Calculated properties

crystal; symmetry; system; functional; result
hexagonal NbTaN2; P-6m2; biaxial ε∥ = +1%, (0001) plane; GGA-PBE; lattice strain perpendicular to the (0001) planes -0.515 %
Li2PCl5; I4/m; -; HSE06@PBE; calculated smallest direct gap 0.998 eV